1. OH-terminated amorphous HfO2 (6.7 OH nm⁻²), surface Hf atom (bonded to 6 O, and to Cl of the adsorbate; 1.3 Å below the adsorbate-free surface's top heavy atom) beside reacted SiH3Cl (split into SiH3 (on O) and Cl (on Hf)), adsorption density 0.84 nm⁻²: r2SCAN+rVV10 (remark: one small patch, and a learned potential made the glass; other products may be lower) smallest bond length d(Hf–O) 2.02 Å, largest bond length d(Hf–O) 2.35 Å, r(Hf_surf–Cl_ads) 2.53 Å